DFT results

[r2SCAN meta-GGA] Ba3SrSi8 (P-4m2): calculated density = 4.00 g/cm^3, crystal binding energy relative to isolated atoms = 4.16 eV atom⁻¹, Fermi-level density of states = 0.348 per eV per atom
[r2SCAN meta-GGA] tetragonal Co3B4 (#115): largest atomic magnetic moment = 1.30 μ_B, μ_0M_s = 0.00 T, abs((N_↑ − N_↓)/(N_↑ + N_↓)) at E_F = 0.00 %, energy gain of the FM state over the most stable alternative spin configuration = -64 meV per magnetic atom
[Boltzmann equation in PET-MAD, on a structure that the potential relaxed and DFT didn't] rhombohedral LaCuO2 (#166), temperature: 300, grain: 50: proportion of lattice thermal conductivity due to interband phonon tunnelling at 300 K (Boltzmann transport, machine-learned interatomic potential) = 0.85 %, 4ph share of the total scattering rate of heat-carrying phonons at 300 K (phonon BTE with an ML potential) = 19.6 %, phonon mean free path at 50% cumulative lattice thermal conductivity at 300 K (BTE, machine-learning potential) = 157.0 nm, a-axis lattice thermal conductivity at 300 K (BTE, machine-learned potential) = 14.20 W/m-K, MLIP-based phonon thermal conductivity in the b direction at 300 K from Boltzmann transport theory = 14.20 W/m-K, c-axis phonon thermal conductivity κ_ph at T = 300 K (Boltzmann transport equation, MLFF) = 15.14 W/m-K
[r2SCANh] orthorhombic Ga2Al6P6S3 (#36): formation energy per atom = -0.84 eV atom⁻¹